First-principles data

amorphous SiO2 with 4.1 OH/nm², reaction OH* + phenol → OPh* + H2O, A = 1.45 nm² per cell
functional: ωB97M-V//r²SCAN+rVV10
remark: r2SCAN+rVV10 missed its lab check on barriers; one patch of a glass that a learned potential made; the adsorbed and transition states count from slightly different forms of the surface; the slab has a lower form
activation barrier (from the adsorbed state): 1.58 eV

bare TiN(100) slab, reaction Mo(C6H6)2 → C12H11Mo* + H* (by C-H scission, on the surface's metal atoms), A = 1.16 nm² per cell
functional: rev-vdW-DF2//r²SCAN+rVV10
remark: r2SCAN+rVV10 missed its lab check on barriers
activation barrier (from the adsorbed state): 1.19 eV

hydrogen-covered silicon (001) 2×1 surface, reaction SiH4(g) + H* → SiH3* + H2(g) (exchange with a surface group; the two bonds swap partners) at a surface Ge atom next to Ge, A = 2.36 nm² per surface cell
functional: ωB97M-V//r²SCAN+rVV10
remark: not checked against measurements
activation barrier (from the adsorbed state): 2.72 eV
transition-state energy (relative to the separated reactants): 2.46 eV
reverse barrier (from the adsorbed products): 2.73 eV
overall barrier (largest rise from any state to a later one, desorption included): 2.72 eV

Si(100)-(2×1), with one OH and one H on each dimer, and every OH on the same side of the row, etch step (*Si)2(*SiH)Si(OH) + HF(g) → (*Si)2SiF(OH) + *SiH2 (HF breaking the Si-Si dimer bond), 1.18 nm² cell
functional: ωB97M-V//r²SCAN+rVV10
remark: r2SCAN+rVV10 missed its lab check on barriers; a higher saddle may lie on the way; a lower path may exist
activation barrier (from the adsorbed state): 2.02 eV
transition-state energy (relative to the separated reactants): 1.36 eV
reverse barrier: 2.94 eV

β-Si3N4(0001) substrate with reactive-site densities of 6.0 NH2/nm² and 6.0 NH/nm², reaction N-Hf(C5H5)(NMe2)2* + NH3 → N-Hf(C5H5)(NH2)(NMe2)* + HNMe2 (co-reactant's ligand exchange; following N-H* + HfCp(NMe2)3 → N-Hf(C5H5)(NMe2)2* + HNMe2; the grafted Hf is bonded to one NH of the surface), A = 1.50 nm² per surface cell
functional: rev-vdW-DF2//r²SCAN+rVV10
remark: r2SCAN+rVV10 missed its lab check on barriers
activation barrier (from the adsorbed state): 0.76 eV
transition-state energy (relative to the separated reactants): 0.45 eV
reverse barrier (from the adsorbed products): 0.31 eV
overall barrier (largest rise from any state to a later one, desorption included): 0.76 eV

amorphous HfO2 with 6.7 OH/nm², reaction Hf(NEtMe)4 → HfC12H32N4(H)* (in which the surface's O-H bond parts, with what it took from the surface in brackets; Hf(NEtMe)4 = tetrakis(ethylmethylamido)hafnium) at a full inhibitor layer of bis(dimethylamino)dimethylsilane (bound by SiMe2(NMe2)2 + H* → SiC4H12N* + C2H7N; 1.7 per nm²), less one molecule per cell,, A = 1.19 nm² per cell
functional: ωB97M-V//r²SCAN+rVV10
remark: not checked against measurements; crowded by its periodic images; one patch of a glass that a learned potential made
activation barrier (from the adsorbed state): 0.15 eV

amorphous Al2O3 with 7.2 OH/nm², reaction Hf(OiPr)4 → Hf(OiPr)3* + OiPr* (Hf(OiPr)4 = tetraisopropoxohafnium), A = 2.22 nm² per cell
functional: r²SCAN+rVV10
remark: this method missed its lab check on barriers; a higher saddle may lie on the way; an unconfirmed saddle; includes a surface proton's move; one patch of a glass that a learned potential made; other bonds change too; the saddle may be that of another motion; the slab has a lower form
activation barrier (from the adsorbed state): 0.10 eV

4H-SiC(0001) surface with each topmost Si atom terminated by one H atom, etch step (*C)3SiH + HF(g) → (*C)3SiF + H2(g) (HF replacing H), simulation cell of 0.98 nm²
functional: rev-vdW-DF2//r²SCAN+rVV10
remark: r2SCAN+rVV10 missed its lab check on barriers; on the hexagonally stacked one of this polytype's two terraces
activation barrier (from the adsorbed state): 1.42 eV
transition-state energy (relative to the separated reactants): 1.32 eV
reverse barrier (from the adsorbed products): 2.63 eV

H-capped Si0.75Ge0.25(001)-2×1, reaction H* + H* → H2(g) (recombinative desorption) at the two atoms of one dimer (Si-H and Si-H), A = 2.41 nm² per surface cell
functional: ωB97M-V//r²SCAN+rVV10
remark: r2SCAN+rVV10 missed its lab check on barriers; one random arrangement of the alloy
activation barrier: 2.91 eV
reverse barrier (from the adsorbed products): 0.64 eV